[PBEsol on rescaled r²SCAN geometries] tungsten disilicide (space group #139), free-standing (001) nanofilm (thickness 0.39 nm), 3 atomic planes, both surfaces ending in Si 1.29 Å above the adjacent W plane as cut (remark: a lower magnetic state may have been missed): density of states at the Fermi level = 1.20 states/(eV atom)
[r²SCAN+rVV10//rev-vdW-DF2] reaction SiCl2SiCl3* → SiCl3* + SiCl2* on Si-terminated C54-TiSi2(111) precovered with 8.8 Si per nm², lateral cell area: 1.36 nm² (remark: the same calculation in rev-vdW-DF2 missed its lab check on clean surfaces' barriers; the barrier may be too high, as the path starts above the reactants' lowest state): activation barrier from the adsorbed reactant = 1.15 eV, reverse activation barrier from the separately adsorbed products = 1.53 eV, energy of the transition state less that on the clean surface, both relative to the gas = 0.67 eV
[DFT-r2SCAN] amorphous In-Ga-Zn oxide (In:Ga:Zn = 10:1:1), In atom (bonded to 5 O; 3.82 Å from the defect) at an O vacancy (charge +2; the missing O was bonded to 3 In; nearest metals In at 1.9 Å, In at 2.2 Å, In at 2.6 Å, In at 3.5 Å and In at 3.7 Å) (remark: not checked against measurements; a learned potential made the glass; the structure isn't a minimum in HSE06; includes a lasting rearrangement of the glass; without the cell's charged background, about 0.2 eV higher per unit of positive charge; with the core hole its sign may differ): initial-state In 1s binding-energy shift (relative to its element's mean in the defect-free film) = 0.12 eV, initial-state In 1s binding-energy shift (relative to the same atom without the defect) = -0.32 eV
[r²SCAN on r²SCAN+rVV10 geometries] (101) surface of α-cristobalite SiO2 with a single-silanol density of 4.9 nm⁻², intact adsorbed EtOH, coverage 0.61 × 10¹⁴ cm⁻²: shift of the vacuum level by the adsorbate (relative to the adsorbate-free surface) = -0.46 eV
[PBEsol (partly with r²SCAN force constants) + T-matrix and Boltzmann transport] rutile SnO2 (space group P42/mnm), Ta on Sn's site, charge +1, no free-carrier scattering, 1e20 defects/cm³, averaged over directions (remark: the same calculation in r2SCAN missed its lab check on dopants that give free carriers; the defect's scattering is probably a little low): reduction of the lattice thermal conductivity at 300 K = 20 %, added thermal resistivity at 300 K = 6.7 m K/kW
[optB88-vdW//rev-vdW-DF2] atomic C adsorbed on Ni/Si-terminated NiSi(111) (remark: the same calculation in rev-vdW-DF2 missed its lab check; the surface itself rearranges): formation energy (against CH4(g) and H2(g)) = 1.96 eV
[r²SCAN-D4//PBE0-D3(BJ)] the gas-phase reaction [AlFCl2]2 → 2 AlFCl2: dissociation enthalpy at 298 K = 193.8 kJ/mol
[B2GP-PLYP-D3(BJ)//ωB97X-D3(BJ)] gas-phase dissociative electron attachment e⁻ + SiMe3Br → SiMe3 + Br⁻ (remark: not checked against measurements): thermochemical threshold energy at 0 K = 1.05 eV
[r²SCAN+rVV10] Hf(NMe2)4 adsorbed on Ru(0001), with a quarter layer of O in hcp hollows (2×2), molecular adsorbate, areal density 0.99 nm⁻² (remark: not checked against measurements): adsorption energy (negative if bound) = -3.23 eV
[r²SCAN+rVV10] (-111)-oriented monoclinic HfO2 after surface hydroxylation (2.3 × 10¹⁴ terminal and 2.3 × 10¹⁴ bridging OH groups/cm²), Si atom (bonded to 4 F, and to 2 O of the surface) of intact adsorbed SiF4, coverage 0.76 × 10¹⁴ cm⁻²: shortest bond length Si-F = 1.62 Å, longest bond length Si-F = 1.79 Å, shortest bond length Si-O (to the surface) = 1.79 Å, longest bond length Si-O (to the surface) = 1.80 Å, height above the adsorbate-free surface's top heavy atom = 0.5 Å
[PBE0-D3(BJ)//ωB97X-D3(BJ)] the gas-phase dissociative electron attachment e⁻ + ZnEt2(AsH3) → ZnEt(AsH3) + C2H5⁻ (remark: not checked against measurements): thermochemical threshold energy at 0 K = 3.08 eV
[r²SCAN ΔSCF] am-InGaZnO4, melt-quench model no. 4, without defects (remark: such values missed their lab check; a learned potential made the glass): change in the mean binding-energy difference O 1s less In 3d (relative to crystalline In2O3) = 0.22 eV, change in the mean binding-energy difference O 1s less Ga 2p (relative to crystalline β-Ga2O3) = -0.25 eV, change in the mean binding-energy difference O 1s less Zn 2p (relative to crystalline ZnO) = -0.45 eV
[TASK] interstitial O atom in the vicinity of the a-Al2O3/a-InGaZn4O7 interface, on the a-InGaZn4O7 side, 2.5 Å from interface 2, bonds to In: 3 at charge 0, 3 at charge -2 (remark: one site in one model; the glass itself may hold the carrier; includes a wider rearrangement of the stack; the defect moves or rebonds away from this site; not converged with the cell's size; the same calculation in HSE06 missed its lab check): transition level above valence band of amorphous InGaZn4O7 (0/-2) = 0.82 eV
[LAK on r²SCAN geometries] non-crystalline In–Ga–Zn oxide with [In]:[Ga]:[Zn] = 5:1:6, O atom (bonded to 4 In at 2.12 to 2.21 Å), melt-quench model no. 2, without defects (remark: such values missed their lab check; a learned potential made the glass): quadrupole coupling C_Q of ¹⁷O = 1.63 MHz
[DFT-r2SCAN] non-crystalline In–Ga–Zn oxide with [In]:[Ga]:[Zn] = 1:2:1, Zn atom (neighbours O at 1.91, 1.92 and 2.09 Å; nearest metal Zn at 2.92 Å; 1.76 Å from the defect) at an O vacancy (charge +1; the missing O was bonded to 1 Ga and 3 Zn; nearest metals Zn at 1.8 Å, Zn at 1.8 Å, Zn at 2.1 Å, Ga at 2.7 Å and In at 3.5 Å) (remark: a learned potential made the glass; it may ionize in a larger cell; this form is never the stable one in HSE06): net s spin on the atom (in its PAW sphere) = 0.046 electrons, net p spin on the atom (in its PAW sphere) = 0.042 electrons, net d spin on the atom (in its PAW sphere) = 0.004 electrons
[DFT-PBEsol] monoclinic (P21/c) ZrO2 with Sr on 9.38% of the cation sites and compensating vacancies on 4.69% of the O sites, stress-free, one quasi-random Zr29Sr3O61 cell (remark: not checked against measurements): energy relative to the polar Pca21 phase = -25.9 meV per formula unit
[ωB97M-V/C-PCM//B3LYP-D4] transformation of Si(OH)3(NHCH3) plus HF into CH3(NH2) plus SiF(OH)3 under aqueous conditions, 1 molar in pure water, molecules treated as undissociated, explicit solvent omitted (remark: checked against only a few measurements): Gibbs energy of reaction at 25 °C = -82.7 kJ/mol
[RPBE//rev-vdW-DF2] MoO2I2(a) → MoO2I(a) + I(a) on the Mo(110) surface with a preadsorbed boron density of 23.2 atoms/nm², lateral cell area: 1.12 nm² (remark: the path may rise further; only an estimate, as no saddle converged): activation barrier from the adsorbed reactant = 0.39 eV, energy of the transition state relative to the gas-phase reactant = -0.05 eV
[r²SCAN+rVV10 on rescaled rev-vdW-DF2 geometries] Cl substituting for one Si atom at a depth of 2.7 Å in Si-terminated IrSi(011), indexed with b < a < c (remark: the same calculation in rev-vdW-DF2 missed its lab check on pure metals; a whole plane shifted sideways, so it may depend on the slab's size; reference state: a whole plane shifted sideways, so it may depend on the slab's size): segregation energy (from the like site 4.5 Å deep, negative if this site is favored) = 0.57 eV
[HSE06 on r²SCAN geometries] amorphous In-Ga oxide (In:Ga = 1:1), Ga atom (bonded to 5 O; 3.21 Å from the defect) at an O vacancy holding two H (charge +2; as one H on metal and a hydroxyl; the missing O was bonded to 1 In and 2 Ga; nearest metals In at 2.0 Å, Ga at 2.2 Å, Ga at 2.2 Å, Ga at 3.2 Å and In at 3.3 Å) (remark: such values missed their lab check; a learned potential made the glass; the structure isn't a minimum in HSE06): quadrupole coupling C_Q of ⁷¹Ga = 16.2 MHz
[r²SCAN+rVV10] hydroxylated wz-ZnO(0001) slab with a bridging OH surface density of 5.6 nm⁻², inhibitor layer of butanethiol (bound by BuSH + OH* → C4H9S* + H2O), surface cell area 1.44 nm², 0.7 molecules nm⁻²: highest occupied level of the slab (relative to vacuum) = -4.59 eV, lowest unoccupied level of the slab (relative to vacuum) = -2.99 eV
[scalar-relativistic r²SCAN] single gas-phase pair of neutral Fe and Ag atoms, lowest state identified, atoms colliding head-on, vs. initial relative kinetic energy (remark: not checked against measurements): distance of closest approach (at 1 eV) = 1.897 Å, distance of closest approach (at 3 eV) = 1.774 Å, distance of closest approach (at 10 eV) = 1.564 Å, distance of closest approach (at 30 eV) = 1.330 Å, distance of closest approach (at 100 eV) = 1.056 Å, distance of closest approach (at 300 eV) = 0.820 Å
[B2GP-PLYP-D3(BJ)//ωB97X-D3(BJ)] gaseous SiH2(OMe2), name: (dimethyl ether)dihydridosilicon (remark: not checked against measurements): vertical ionization energy = 7.52 eV, adiabatic ionization energy = 6.71 eV, adiabatic electron affinity (the anion is in loosely held pieces) = 0.39 eV, anion vertical detachment energy (the anion is in loosely held pieces) = 1.24 eV
[DFT-r2SCAN] non-crystalline In–Ga–Zn oxide with [In]:[Ga]:[Zn] = 2:2:1, In atom (with a share of the trapped electrons; neighbours O at 2.18, 2.19, 2.22, 2.25 and 2.32 Å; nearest metal In at 2.86 Å; 4.14 Å from the defect) at interstitial H (charge -1; as a hydroxyl; nearest metals Ga at 2.3 Å, In at 2.4 Å, In at 2.4 Å, Zn at 2.5 Å and Ga at 2.5 Å) (remark: such values missed their lab check, which had only other elements; a learned potential made the glass; it may ionize in a larger cell; metals trap two of the electrons, and in HSE06 such forms are almost never as stable as charge +1): quadrupole coupling C_Q of ¹¹⁵In = -122 MHz, field-gradient asymmetry η = 0.76
[DFT-HSE06] interstitial O near the interface of Si4O5N2 on Si(001), 5.0 Å into the amorphous Si4O5N2 from interface 2, bonded to 1 N + 1 Si at charge 0, bonded to 2 Si at charge -2 (remark: one site in one model): net spin moment (charge state 0) = 0.00 μB, length of the O atom's shortest bond, to N (charge state 0) = 1.434 Å, intrinsic atomic orbital (IAO) charge of the O atom (charge state 0) = -0.59 e
[r²SCAN on HSE06 geometries] ordered Hf0.5Zr0.5O2 (space group #7), vacancy–nitrogen defect pair (V(O)–N(O)), polar orthorhombic phase, Hf and Zr in alternate (001) planes, charge 0, spin 1/2, on the O site with 1 Hf and 2 Zr at a mean 2.11 Å and the O site with 2 Hf and 2 Zr at a mean 2.19 Å, about C1 symmetry, nucleus: O with 2 Zr at 2.06 to 2.13 Å and 1 Hf at 2.14 Å, 2.13 Å from the atom with the most spin (remark: in a test radical the isotropic part was over 25% off the all-electron value): isotropic ¹⁷O hyperfine coupling a = -9.65 MHz, axial ¹⁷O hyperfine coupling b (A∥ = a + 2b) = -3.36 MHz
[a collision-limit estimate on ωB97M-V//PBE0-D3(BJ)] the gas-phase reaction GaH2(NEt2) → GaH2 + NEt2 (remark: not checked against measurements): log10 of an upper bound on the high-pressure rate constant in s⁻¹ (200 °C) = -17.3, log10 of an upper bound on the high-pressure rate constant in s⁻¹ (300 °C) = -11.0, log10 of an upper bound on the high-pressure rate constant in s⁻¹ (400 °C) = -6.7
[DFT-r2SCAN] amorphous In-Ga-Zn oxide (In:Ga:Zn = 3:1:2), O atom (neighbours Ga at 1.87 Å (which has 3 O), In at 2.06 Å (5 O), In at 2.15 Å (6 O); 3.54 Å from the defect) at an O vacancy holding one H (charge -1; as H on metal; the missing O was bonded to 2 In, 1 Ga and 1 Zn; nearest metals Ga at 1.9 Å, Zn at 1.9 Å, In at 2.1 Å, In at 2.3 Å and In at 3.7 Å) (remark: not checked against measurements; a learned potential made the glass; metals trap two of the electrons, and in HSE06 such forms are almost never as stable as charge +1; without the cell's charged background, about 0.2 eV higher per unit of positive charge; with the core hole its sign may differ): initial-state O 1s binding-energy shift (relative to its element's mean in the defect-free film) = -0.15 eV, initial-state O 1s binding-energy shift (relative to the same atom without the defect) = -0.66 eV
[DFT-r2SCAN] Cu2O (space group Pn-3m), vacancy of O, in its lowest form at each charge (remark: not checked against measurements): isotropic principal value of the elastic dipole (positive if it expands the crystal) (charge 0) = -15.5 eV
[DFT-PBEsol] 180° domain wall on (010) in polar orthorhombic (Pca21) Hf0.5Zr0.5O2, with the tetragonal pattern kept and the polar layers in register, cations ordered in planes that alternate along c, at +1% biaxial strain across the polar axis (remark: not checked against measurements): wall energy = 309 mJ/m², barrier for the whole wall to move one step (with oxygen staying in its cation tetrahedron) = 54.1 mJ/m², change in polarization across the wall (with oxygen staying in its cation tetrahedron) = 101.8 μC/cm²
[ωB97M-V//r²SCAN+rVV10] W(CO)6(ads) on a-Al2O3, OH site density 7.2 /nm², molecular adsorbate, areal density 0.90 nm⁻² (remark: not checked against measurements; one small patch, and a learned potential made the glass; the surface is metastable, as it has a lower form; a bond of the surface opens): adsorption energy (negative if bound) = -0.86 eV
[scalar-relativistic r²SCAN] single gas-phase pair of neutral Nb and Ba atoms, lowest state found, referenced to the free atoms (remark: not checked against measurements): interaction energy (0.8 Å apart) = 643.1 eV, interaction energy (0.9 Å apart) = 410.9 eV, interaction energy (1 Å apart) = 271.0 eV, interaction energy (1.1 Å apart) = 180.5 eV, interaction energy (1.2 Å apart) = 120.7 eV, interaction energy (1.3 Å apart) = 80.88 eV